Computed values

Calculations on cyclo[CH2CH2CH2CHCH]* → cyclo[CH2CH2CHCHCH]* + H* on the Al-terminated (110) surface of Al3Ti with harmonic transition-state theory on RPBE//rev-vdW-DF2 (remark: the reactant is unbound in this method, so this means little) yield a log10 of the forward rate constant in s⁻¹ (200 °C) of -0.4, a log10 of the forward rate constant in s⁻¹ (300 °C) of 1.7 and a log10 of the forward rate constant in s⁻¹ (400 °C) of 3.3. With RPBE//rev-vdW-DF2, we obtain for the surface reaction CH2CH(O)CHCH_ads → CH2CHO_ads + C2H2_ads over Mo(110) (remark: the barrier may be too low, as DFT didn't follow the whole path) an activation barrier from the adsorbed reactant of 0.32 eV. With rev-vdW-DF2, we obtain for CH3CH(CH3)NC(CH3)O adsorbed on the Cu(111) surface a net Bader charge on the adsorbate of -0.57 e, a work function change on adsorption (one adsorbate per 0.9 nm²) of -1.27 eV and a highest harmonic wavenumber of the adsorbate of 3060 cm-1. Calculations on interstitial H in non-crystalline InGaZnO4 (168-atom cell, configuration 6, Fermi energy at the conduction band edge, ½H2 reference) with HSE06 (relaxed in HSE06) (remark: a learned potential made the glass; the activation energy is too high, to judge by measurements) yield a lowest formation energy plus long-range migration barrier (charge +1) of 0.38 eV. With rev-vdW-DF2, we obtain for the SiHCH2CHCH2* → CH2CHCH2* + SiH* reaction on silicon-terminated MnP-type RhSi(011) (axes b < a < c) (remark: not checked against measurements) a reaction energy (each species adsorbed separately) of 0.31 eV. Calculations on Ti(cyclo[CCHCHCHCH]) adsorbed on Si-terminated C54-TiSi2(111) precovered with 8.8 Si per nm² (periodic surface cell of 1.36 square nanometres) with rev-vdW-DF2 yield a shortest bond from adsorbate Ti to surface Si of 2.45 Å, a shortest bond from adsorbate Ti to surface Ti of 3.10 Å, a shortest bond from adsorbate C to surface Si of 1.87 Å, a longest Ti-C bond length within the adsorbate of 2.39 Å and a longest C-C bond length within the adsorbate of 1.44 Å. With optB88-vdW//r²SCAN+rVV10, we obtain for the reaction O-H* + Ru(cymene)(chd) → O-Ru(cymene)(chd·H)* (Ru(cymene)(chd) = (1,3-cyclohexadiene)(p-cymene)ruthenium) on Cu2O(100) with 5.6 bridging OH per nm² (a model of copper's native oxide) (1.43 nm² cell) (remark: r2SCAN+rVV10 missed its lab check on barriers; a lower path may exist; crowded by its periodic images) an activation barrier (from the adsorbed state) of 1.29 eV. With HSE06-D3(BJ)//r²SCAN+rVV10, we obtain for the reaction Zr* + 4 F* + CF3COOH(g) → Zr vacancy + ZrF3(CF3COO)(g) + HF(g) at a top Zr atom (originally bonded to 6 F) on β-ZrF4 (100) surface (in-plane supercell area: 1.54 nm2) (remark: r2SCAN+rVV10 missed its lab check on which materials etch) an overall reaction energy per atom removed of 3.38 eV. Calculations on Ge on a lattice site paired with the Si self-interstitial in Si (charge +2, C2v symmetry, atom: the defect's Si, with 9 Si and 1 Ge as neighbours) with PBEsol at r²SCAN's lattice yield a single-atom (Einstein) wavenumber (stiffest axis, with all other atoms held, 64-site cell, one k-point) of 244 cm-1. With ωB97M(2)//PBE0-D3(BJ), we obtain for the gas-phase reaction IrBr3 + H2 → IrHBr2 + HBr (remark: not checked against measurements; a ground state's spin is unsure) a reaction enthalpy at 298 K of 1.4 kJ/mol. Calculations on a surface Al atom (bonded to 2 F and O, and to F of the adsorbate; 0.1 Å above the adsorbate-free surface's top heavy atom) beside reacted SiF4 (split into F3Si (on Al, F and O) and F (on Al)) on Al2O3 (amorphous, 7.2 surface F per nm²) (adsorption density 0.90 nm⁻²) with HSE06 ΔSCF on r²SCAN+rVV10 geometries (remark: its lab check passed, but had no case like this; one small patch, and a learned potential made the glass; the surface is metastable, as it has a lower form; its calibration, in a metal, may not carry over; other products may be lower) yield a core-level Al 2p3/2 binding energy (from the vacuum level of the adsorbate-free surface, calibrated to one measured line) of 81.10 eV. With r²SCAN+rVV10, we obtain for the reaction O-H* + Ni(acac)2 → O-Ni(acac)* + Hacac (first ligand exchange) on hydroxylated α-cristobalite SiO2(101) with 4.9 single silanols per nm² (1.63 nm² simulation cell) a zero-point correction to the adsorption energy before reaction of 0.00 eV and a zero-point correction to the reaction energy (from the separated reactants to the separated products) of -0.02 eV.